formula, space group, system, method, remark, result
AgAlSeS, Pna21, -, r2SCAN+rVV10, -, volume 22.6 Å³ per atom
Ti2TaC2N, P63/mmc, dilute Cu solute, r²SCAN, -, heat of solution of Cu 3.12 eV; heat of solution of Cu at saturation 3.12 eV; change of volume by one atom of Cu 0.7 Å³; excess of the heat at saturation over that from the element 0.00 eV
CuGaGeTe4, I-4, -, HSE, -, calculated band gap 0.79 eV
CuZn2AlTe4, No. 121, H_{i} defect, "r2SCAN, against HSE06's band edges", -, "defect's donor level, below the conduction-band bottom 1.33 eV; defect's acceptor level, above the valence-band top 0.86 eV; defect's deepest level, from the nearer band edge 0.86 eV; formation energy of interstitial H⁺ at the valence-band top 1.17 eV"
Ni3Ga2GeO8, No. 198, -, r2SCAN+U, the magnetic order is undecided, net magnetic moment 0.00 μB per atom
Ca3Ga2Sn3O12, No. 122, -, r²SCAN, -, density 5.23 g/cm³; cohesive energy 5.19 eV/atom
Sc6Os6Ga17, No. 225, -, r²SCAN, -, volume 16.6 Å³ per atom
Mg3Be8Al6Ge2N16, No. 164, -, "HSE06 with spin-orbit coupling where it matters, at 300 K", -, density-of-states mass of the electrons in HSE06 0.38 mₑ